r2SCAN predicts that C2 Sc3 Se2 Y1 (P3m1, No. 156) has a formation energy of -1.36 eV/atom.
r2SCAN+rVV10 gives Ga1 La2 P1 (Cmcm, No. 63) a formation energy of -1.24 eV/atom.
r2SCAN+U predicts that C1 K3 Ni1 O7 P1 (Pmmn, No. 59) has a formation energy of -2.13 eV/atom.
r2SCAN+rVV10 predicts that Am1 In2 Te4 (Cccm, No. 66) has a formation energy of -0.78 eV/atom.
r2SCAN+rVV10 gives Br7 Nb3 Se1 (P3m1, No. 156) a formation energy of -1.16 eV/atom.
r2SCAN predicts that ordered Hf0.5Zr0.5AsTe (Imm2, No. 44) has a formation energy of -0.96 eV/atom.
r2SCAN predicts that Ba1 In1 Sn1 (Imm2, No. 44) has a formation energy of -0.67 eV/atom.
r2SCAN predicts that SrCo2AsN (Cmcm) has a formation energy of -0.49 eV/atom.
r2SCAN predicts that Ge3 La2 Ni4 Pd1 (P-4m2, No. 115) has a formation energy of -0.63 eV/atom.
r2SCAN gives ordered YPd2Ga1.5Al0.5 (P-4m2, No. 115) a formation energy of -0.86 eV/atom.
r2SCAN predicts that Ge1 P1 Rh2 (P2_1/c, No. 14) has a formation energy of -0.71 eV/atom.
r2SCAN predicts that ZrCu4Ga (F-43m) has a formation energy of -0.15 eV/atom.
r2SCAN predicts that Ga2 Ni1 Rh1 Y1 (P4/nmm, No. 129) has a formation energy of -0.76 eV/atom.
In experiments on O3 Sr1 Zr1 (Pnma), the formation enthalpy is -422.6 kcal/mol (298 K). r2SCAN predicts that O3 Sr1 Zr1 (C2/m, No. 12) has a formation energy of -3.48 eV/atom.
r2SCAN gives Au1 Pd1 Sb1 Sn1 (P3m1, No. 156) a formation energy of -0.28 eV/atom.
r2SCAN+rVV10 predicts that Cd3 Cl2 O6 Te2 (C2/m, No. 12) has a formation energy of -1.27 eV/atom.
r2SCAN+rVV10 predicts that Cl6 Li1 Rb2 Rh1 (P-3m1, No. 164) has a formation energy of -1.78 eV/atom.
r2SCAN predicts that YNi5Si2 (Immm) has a formation energy of -0.59 eV/atom.
r2SCAN gives Au1 S2 Sc4 (Cmcm, No. 63) a formation energy of -1.51 eV/atom.
r2SCAN+rVV10 gives Cs5Sb8 (P21/c) a formation energy of -0.50 eV/atom.
r2SCAN gives Ni4 Sc1 (C2/m, No. 12) a formation energy of -0.33 eV/atom.
r2SCAN predicts that TiNi2Zn (P4/mmm) has a formation energy of -0.35 eV/atom.
r2SCAN+rVV10 gives C4H14Cl2N2O (C2/c, No. 15) a formation energy of -0.46 eV/atom.
r2SCAN predicts that Ba5 P1 (P4/mmm, No. 123) has a formation energy of -0.45 eV/atom.